Computed values

α-cristobalite SiO2(101) terminated by 4.9 non-geminal single silanol groups per nm², reaction O-Cu(hfac)* + N2H4 → O-Cu(NHNH2)* + Hhfac (co-reactant's ligand exchange; following O-H* + Cu(hfac)2 → O-Cu(hfac)* + Hhfac; the grafted Cu is bonded to one O of the surface), cell cross-section 1.63 nm² parallel to the surface / transition-state theory on HSE06-D3(BJ)//r2SCAN+rVV10 with a ωB97M-V cluster correction (remark: r2SCAN+rVV10 missed its lab check on barriers) / lg(r/s⁻¹) per free surface site, gas → TS, 1 Torr, 400 °C -2.5 / base-10 logarithm of the rate constant (s⁻¹) at 100 °C, with the adsorbed state as the initial state -13.5 / base-10 logarithm of the rate constant (s⁻¹) at 200 °C, with the adsorbed state as the initial state -7.8 / base-10 logarithm of the rate constant (s⁻¹) at 300 °C, with the adsorbed state as the initial state -4.1 / base-10 logarithm of the rate constant (s⁻¹) at 400 °C, with the adsorbed state as the initial state -1.5
Si(100)-(2×1), with one H on each dimer atom, reaction Si-H* + BMe3 → Si-BMe2* + CH4 (ligand exchange on a hydrogen-ended surface), 1.18 nm² cell / transition-state theory on HSE06-D3(BJ)//r2SCAN+rVV10 with a CCSD(T) cluster correction (remark: not checked against measurements) / log_10 r for barrier crossing from the gas phase (r in s⁻¹ per unoccupied site, p = 1 Torr, T = 100 °C) -12.2 / log_10 r for barrier crossing from the gas phase (r in s⁻¹ per unoccupied site, p = 1 Torr, T = 200 °C) -9.6 / log_10 r for barrier crossing from the gas phase (r in s⁻¹ per unoccupied site, p = 1 Torr, T = 300 °C) -7.9 / log_10 r for barrier crossing from the gas phase (r in s⁻¹ per unoccupied site, p = 1 Torr, T = 400 °C) -6.7 / log_10 k(100 °C) for barrier crossing by the adsorbed reactant (k in s⁻¹) -5.5 / log_10 k(200 °C) for barrier crossing by the adsorbed reactant (k in s⁻¹) -2.1
hydrogen-terminated germanium (111) with one Ge-H bond per top-layer atom, etch step (*Ge)3Ge(OH) + H2O(g) → (*Ge)2Ge(OH)2 + *GeH (H2O breaking the Ge-Ge back bond), computational cell spanning 1.25 nm² in the surface plane / transition-state theory on HSE06-D3(BJ)//r2SCAN+rVV10 with a ωB97M-V cluster correction (remark: r2SCAN+rVV10 missed its lab check on barriers) / common logarithm of the rate in s⁻¹ per empty site for crossing the barrier from the gas at 1 Torr and 25 °C -28.9 / common logarithm of the rate in s⁻¹ per empty site for crossing the barrier from the gas at 1 Torr and 250 °C -15.6 / common logarithm of the rate in s⁻¹ per empty site for crossing the barrier from the gas at 1 Torr and 600 °C -8.4 / log10 of the forward rate constant (s⁻¹) at 25 °C, starting from the adsorbed reactant -23.6 / log10 of the forward rate constant (s⁻¹) at 250 °C, starting from the adsorbed reactant -8.3 / log10 of the forward rate constant (s⁻¹) at 600 °C, starting from the adsorbed reactant -0.2
amorphous Si3N4 substrate covered with NH2 at 4.3 per nm² and NH at 4.3 per nm², etch step (*N)SiF3 + HF(g) → *NH + SiF4(g) (HF breaking the last Si-N back bond, with a neighbouring group of the surface as the proton's relay; once the site has reacted with 2 HF), at the Si atom initially coordinated to three F at 1.58, 1.58 and 1.58 Å and one N at 1.67 Å, breaking the 1.67 Å bond, 1.16 nm² supercell / transition-state theory on r2SCAN+rVV10 (remark: this method missed its lab check on barriers; a higher saddle may lie on the way; its edge-sharing tetrahedra may be unusually reactive; one patch of a glass that a learned potential made; one site of one small amorphous model; the surface is metastable, as it has a lower form) / common logarithm of the rate in s⁻¹ per empty site for crossing the barrier from the gas at 1 Torr and 250 °C -11.9 / common logarithm of the rate in s⁻¹ per empty site for crossing the barrier from the gas at 1 Torr and 600 °C -6.1 / decimal logarithm of the rate constant for barrier crossing from an intermediate, k in s⁻¹, 25 °C -28.0 / decimal logarithm of the rate constant for barrier crossing from an intermediate, k in s⁻¹, 250 °C -10.3 / decimal logarithm of the rate constant for barrier crossing from an intermediate, k in s⁻¹, 600 °C -0.9